Calculated properties

At the HSE06 hybrid DFT level, the (Ge(La)–Si(La)) defect complex in A-type La2O3 (charge -1, spin 1/2, about C1 symmetry, nucleus: Si with 4 O at 1.62 to 1.68 Å and 1 La at 3.22 Å, part of the defect, 4.25 Å from the atom with the most spin) (remark: this charge is never the stable one) shows a net spin on the atom (in its Voronoi cell) of 0.002 electrons, a net s spin on the atom (in its PAW sphere) of 0.001 electrons and a net p spin on the atom (in its PAW sphere) of 0.001 electrons.